{"compound": "CaZn2P2", "space_group": "P-3m1", "method": "DFT (r2SCAN)", "density [g/cm³]": 4.07, "energy above competing phases [meV/atom]": -104, "cohesive energy [eV/atom]": 3.21}
{"compound": "CsLu2CuSe4", "space_group": "Cmcm", "method": "DFT (r2SCAN)", "density [g/cm³]": 6.80, "energy above competing phases [meV/atom]": 35, "cohesive energy [eV/atom]": 4.57}
{"compound": "GdBiS3", "space_group": "R3c", "method": "r²SCAN+rVV10", "density [g/cm³]": 5.78, "energy above competing phases [meV/atom]": 59, "cohesive energy [eV/atom]": 4.56}
{"compound": "TaNbO4", "space_group": "I4_1/a", "method": "DFT (r2SCAN)", "density [g/cm³]": 7.95, "energy above competing phases [meV/atom]": 59, "cohesive energy [eV/atom]": 7.11}